Calculated properties

HSE06 gives a (101̄0)-oriented slab of MgIr₂Sn₂ (~12 Å thick, indexed on the ordered crystal's axes, outermost Ir replaced by Ru) a workfunction of 4.35 eV.